Simulation summary

Task: estimate the r²SCAN+rVV10 result for tetragonal Al5CoZr (No. 123) (remark: doubtful: it includes the strain energy of another functional's geometry).
Answer: enthalpy of formation -0.50 eV per atom

Q: What does PBEsol give for tetragonal SnZnAgNaS4 (No. 82)?
A: The shear modulus (VRH average) is 14.86 GPa, the aggregate Young's modulus Y (VRH) is 40.65 GPa, the maximum phonon frequency at Γ (simulation cell) is 336.4 1/cm, the formation energy referenced to the I-42m phases of Ag2ZnSnS4 and Na2ZnSnS4 is 1.109 meV/atom and the ν_H is 0.368.

Q: What does HSE06 give for rhombohedral AgAl2Sc3Se8 (No. 160)?
A: The theoretical density is 4.610 g/cm³, the average distance from each atom to its closest neighbor is 2.511 Å, the unit cell dimension a is 7.779 Å, the c-axis length is 19.14 Å, the avg. distance from Sc to its 4 NNs is 2.662 Å and the avg. distance from Al to its 4 NNs is 2.506 Å.

Task: estimate the mBEEF result for tetragonal Ca4ClF3At4 (No. 121).
Answer: hole effective mass (harmonic mean over directions) 0.804 mₑ

Q: What does r2SCAN give for triclinic Mg6SO3Se2 (No. 1) (P = 6 GPa)?
A: The mean atomic volume is 14.8 Å³/atom.

Q: What does LDA give for tetragonal InZn3Ba (No. 107)?
A: The mean density of states in a window of roughly ±0.2 eV centred on E_F is 0.608 states/eV per atom.

Q: What does SevenNet-l3i5 (machine-learned potential) give for Rb2InLuS4 (P2/m)?
A: The lowest ω_opt(Γ) (< 0 if imaginary) is 56.14 1/cm.

Q: What does r²SCAN+rVV10 give for rhombohedral GeBi2Te4 (No. 166) (-1.5% strain along [0001], no Poisson relaxation)?
A: The total energy per atom referenced to zero strain is 0.959 meV/atom and the axial stress under uniaxial loading (tensile positive) is -0.659 GPa.

Task: estimate the PBEsol result for tetragonal NbPbNO2 (No. 108).
Answer: hole effective mass (harmonic mean over directions) 0.342 mₑ, maximum phonon frequency at Γ (simulation cell) 872.1 1/cm, shear modulus (VRH average) 65.35 GPa, aggregate Young's modulus Y (VRH) 166.2 GPa, elastic stiffness c11 263.4 GPa and elastic stiffness c12 87.59 GPa

Task: estimate the LDA result for monoclinic VNbTaN3 (No. 8).
Answer: mean density of states in a window of roughly ±0.2 eV centred on E_F 0.148 states/eV per atom

Q: What does PET-OMat-S (machine-learned potential) give for hexagonal PbCsCO3F (No. 187) (under biaxial strain of +0.5% in the (0001) plane)?
A: The lowest ω_opt(Γ) (< 0 if imaginary) is -33.34 1/cm.

Q: What does r²SCAN+D3(BJ) give for MoW2N6 (C222) (at 1 GPa)?
A: The mean atomic volume is 20.3 Å³/atom.

Q: What does rev-vdW-DF2 give for HfZrS2Se2 (P2/m)?
A: The theoretical energy gap is 0.43 eV.

Task: estimate the EAM (force field) result for tetragonal AuTa4 (No. 87) (under biaxial strain of -1% in the (110) plane).
Answer: lowest ω_opt(Γ) (< 0 if imaginary) 89.02 1/cm

Q: What does PBEsol give for rhombohedral IrMo3Zr2 (No. 166)?
A: The bulk elastic modulus is 220 GPa.

Q: What does HSE06+D3 give for Sb2S2Se (R-3m)?
A: The mean atomic volume is 25.4 Å³/atom.

Task: estimate the optB88-vdW result for trigonal ZrIn2F6 (No. 164) ((0001)-plane biaxial strain: -3.6%, cell clamped out of plane).
Answer: total energy per atom referenced to zero strain 11.83 meV/atom and average of the two in-plane principal stresses (tension taken as positive) -3.350 GPa

Q: What does r2SCAN give for tetragonal platinum(II) sulfide (No. 131) (+1% [100] uniaxial strain)?
A: The total energy per atom referenced to zero strain is 0.954 meV/atom and the axial stress under uniaxial loading (tensile positive) is 1.641 GPa.

Q: What does PBE0 give for monoclinic ordered Cs0.5Rb0.5KAuSb (No. 6)?
A: The theoretical energy gap is 2.20 eV.

Task: estimate the PBEsol result for orthorhombic Mo5Ta3 (No. 69) (in the unit cell of W3Mo5).
Answer: room-temperature resistivity 4.4 uOhm cm

Task: estimate the LAK result for tetragonal Al3CuPtRu (No. 139).
Answer: mean density of states in a window of roughly ±0.4 eV centred on E_F 0.219 states/eV per atom

Q: What does PBEsol give for rhombohedral Mg3Hg4Se2Te5 (No. 160)?
A: The lowest ω_opt(Γ) (< 0 if imaginary) is 13.21 1/cm.

Task: estimate the r2SCAN result for trigonal Y2CN2O2 (No. 164).
Answer: mean atomic volume 13.9 Å³/atom

Q: What does HSE06 give for tetragonal ordered InAs0.8Sb0.2 (No. 82) (+3.6% [001]/[110] shear strain)?
A: The total energy per atom referenced to zero strain is 5.003 meV/atom and the tangential stress is 1.454 GPa.